According to revPBE+D3(BJ), CdSbTe₃ in C2/m (remark: doubtful) has a DOS within ~0.2 eV of EF of 0.127 states/eV per atom.
At the DFT (LDA) level, C14 Fe₂Sc in P6₃/mmc (under biaxial strain of +2% in the (0001) plane) shows a DOS within ~0.4 eV of EF of 1.121 states/eV per atom, a spin polarization near EF of -2.56 % and a largest atomic spin magnetic moment of 1.331 μ_B.
According to DFT (r2SCAN), Mg₂NbO₆Sc in Pmm2 has a theoretical bandgap of 3.07 eV.
At the DFT (PBE) level, WNbSe2Te2 in P3m1 (remark: doubtful: it includes the strain energy of another functional's geometry) shows a ΔEf of -0.42 eV atom⁻¹.
At the DFT (PBE) level, CdZnSSe in P3m1 (-1% biaxial strain in the (0001) plane) (remark: without LO-TO splitting) shows a maximum zone-center phonon frequency (no LO-TO splitting) of 284 cm^-1.
At the DFT (r2SCAN) level, GaTa in Cmmm shows a cell volume per atom of 16.5 Å³ per atom.
At the PBE+D3(BJ) level, Al2S3 in P-3m1 shows a K0 of 47 GPa.
At the PET-OMat-S (machine-learned potential) level, N₂NbTa in P6̄m2 shows an elastic tensor component C44 of 183.8 GPa.
According to DFT (PBEsol), C₃Hf₅N₃Nb in P3m1 (remark: doubtful: it includes the strain energy of another functional's geometry) has a ΔEf of -1.41 eV atom⁻¹.
At the rev-vdW-DF2 level, Cd₃Se₂SnTe₂ in P4mm (uniaxial strain ε = -0.8% along [110]) shows a cell volume per atom of 26.5 Å³ per atom.
At the DFT (PBE) level, Hf₃NbO₈ in P4/mmm (remark: doubtful) shows a DOS within ~0.4 eV of EF of 0.308 states/eV per atom.
According to DFT (PBEsol), AsFe₄P in P4mm (under biaxial strain of -1.2% in the (001) plane) has a lattice strain perpendicular to the (001) planes of 1.022 %.